DFT results

1. ZrSSe in P3m1, sheet, 3 layers: r2SCAN (remark: doubtful) electron affinity 5.14 eV
2. (100) t-zirconia surface, 16.3 Å slab: PBE electron affinity 2.25 eV; vs measured: ZrO2 (phase not stated): electron affinity = 2.4 eV
3. (001) monoclinic gallium oxide surface, 16.8 Å slab: LDA electron affinity 5.80 eV; vs measured: Ga2O3 (C2/m): electron affinity = 4 eV
4. ZrSn$_2$SeS$_5$, two-dimensional (2D) nanosheet: PBEsol (remark: doubtful) electron affinity 5.60 eV
5. (11$\bar{2}$0) Al$_3$As$_2$Sb surface in P3m1, 6.2 Å slab: PBE electron affinity 4.91 eV
6. gamma-SnF2 in P41212, (001) surface, 12.4 Å film: LDA electron affinity 2.62 eV
7. (11$\bar{2}$0) Ge$_7$C surface in P3m1, 3.8 Å slab: r2SCAN electron affinity 4.40 eV
8. PbO in Pmn21, sheet, 1 layer: r2SCAN+D3(BJ) electron affinity 2.13 eV
9. orthorhombic MgGeN2 in Pna21, (100) surface, 11.0 Å film: PW91 electron affinity 3.23 eV
10. GeSiO4 in P-421m, (001) surface, 5.6 Å film: PBEsol electron affinity 5.24 eV
11. (100) t-hafnium oxide surface, 5.3 Å slab: LDA electron affinity 2.38 eV; vs measured: HfO2 (phase not stated): electron affinity = 2.5 eV
12. (0001) β-germanium nitride surface, 4.6 Å slab: LDA electron affinity 5.88 eV
13. (11$\bar{2}$0) In$_2$GaAs$_3$ surface in P3m1, 8.4 Å slab: HSE06+D3(BJ) electron affinity 3.70 eV
14. (110) zincblende magnesium selenide surface, 6.3 Å slab: rSCAN electron affinity 3.09 eV
15. WMoTeS3, sheet: HSE06 (remark: doubtful) electron affinity 5.57 eV
16. (010) SrCaSi surface in Pnma, 7.3 Å slab: PBE electron affinity 1.96 eV